First-principles data

When PdGa₂Ir₃O₁₂ in Cmmm is calculated with r2SCAN, the largest atomic moment is 0.65 μB, the magnetisation is 0.06 T, the size of the spin polarisation at Fermi level is 12 % and the lead of parallel spins over the best other order is -34 meV per magnetic atom. We ran SCAN on Ba₃AlO in Imma and found that its formation energy is -1.21 eV per atom. We ran r2SCAN on RhNb₂O₆ in P4₂/mnm and found that its bulk modulus is 221 GPa. We ran r2SCAN on MoNi₁₄Si in P4/mmm (remark: the magnetic order is undecided) and found that its largest atomic moment is 0.92 μB, its magnetisation is 0.00 T, its size of the spin polarisation at Fermi level is 0.00 % and its lead of parallel spins over the best other order is -3 meV per magnetic atom. When CuW2N3 in P-6m2 is calculated with r2SCAN, the density is 12.17 g/cm³, the energy above competing phases is 60 meV/atom, the cohesive energy is 6.11 eV/atom and the states at Fermi level is 0.23 per eV per atom. When KAg₃Zn₂Cl₈ in P4̄3m is calculated with r2SCAN, the magnetic moment is 0.00 μB per atom. When the (211) facet of Zn₂SnGeAs₄ in I4̄ is calculated with r2SCAN, the surface energy is 0.73 J/m². When the (010) facet of Sc₄As₃Se in Cmmm is calculated with r2SCAN (remark: on the ScAs side of (010), N next to Sc, H to As and Sc), the barrier to splitting adsorbed NH3 in r2SCAN is 1.69 eV, the barrier to splitting gaseous NH3 in r2SCAN is 0.64 eV and the transition-state energy for splitting NH3 in r2SCAN is 0.64 eV. We ran r2SCAN on TiTaMo in P3m1 and found that its shear modulus is 63 GPa and its Young's modulus is 169 GPa. We ran r2SCAN on U₃Hf₄P₈ in R3̄m and found that its magnetic moment is 0.45 μB per atom. We ran r2SCAN on Li₂Y₂Ge₃ in Cmcm and found that its magnetic moment is 0.00 μB per atom. We ran HSEsol on zircon ThGeO₄ and found that its magnetic moment is 0.00 μB per atom. We ran r2SCAN on the (10-2) surface of Zr5Pd5Cu2Au8 in P2/c and found that its work function is 4.18 eV. When SrLaAlGeN₄ in I4̄ is calculated with HSE06, the magnetic moment is 0.00 μB per atom. When Ru₄Al₃ in R3̄ is calculated with r2SCAN, the magnetic moment is 0.00 μB per atom. We ran r2SCAN on the (101) facet of KBeVO₄ in I4̄ and found that its surface energy is 0.53 J/m². We ran r2SCAN+rVV10 on the (101̄0) facet of BiSI in P3̄m1 and found that its surface energy is 0.30 J/m². We ran PBEsol on Ni₈C in C2/m and found that its formation energy is 0.09 eV per atom. When Al₂CS in C222 is calculated with r2SCAN, the formation energy is -0.70 eV per atom. When Sc₂HfGe₇Te₁₂ in C2/m is calculated with r2SCAN+rVV10, the formation energy is -0.45 eV per atom. When Gd3O(CO3)3(OH) in R3 is calculated with HSE06, the formation energy is -2.37 eV per atom. When NaBiTi₂O₆ in Pmc2₁ (elements: metals) is calculated with r2SCAN, the energy of the cheapest swap of two unlike atoms is 0.40 eV. When GeMoO₄ in P2₁2₁2 is calculated with HSE06, the bulk modulus in HSE06 is 252 GPa, the shear modulus in HSE06 is 117 GPa and the Young's modulus in HSE06 is 304 GPa. When SrSc₂S₄ in Pnma is calculated with r2SCAN+rVV10, the bulk modulus is 78 GPa.